Calculated properties

r²SCAN predicts that Ge substituting for Al (site 1 of 2) in In2GaAl3Sb6 (space group P1) (1 in 9) (remark: doubtful) has an energy of substitution of 1.41 eV.